DFT results

crystal; case; theory; remark; lower limit of log10 of the uptake rate on oxidised Cu over that on SiOCH (150 °C); upper limit of log10 of the uptake rate on oxidised Cu over that on SiOCH (150 °C)
model native CuO_x surface (Cu2O(100), 5.6 bridge-bonded OH per nm²) relative to a model SiOCH surface (methylated amorphous SiO2, 2.8 Si-CH3 and 1.4 OH per nm²); "initial uptake of bis(ethylcyclopentadienyl)ruthenium after the inhibitor butylphosphonic acid (100 Pa; a layer with a one-molecule gap in each cell wherever it stays, which leaves SiOCH with none), under 10 Pa of precursor"; transition-state theory on rev-vdW-DF2//r²SCAN+rVV10 (no better than guessing on published processes); "this method missed its lab check on sticking probabilities; first steps on ideal surfaces, not a film's selectivity; one patch of a glass that a learned potential made; the limits are for a further step that takes 1 s or no time; the slab may have a lower form; this approach missed its lab check on selectivity; uptake on SiOCH may be too high; uptake on oxidised Cu is rough"; -19.5; -16.6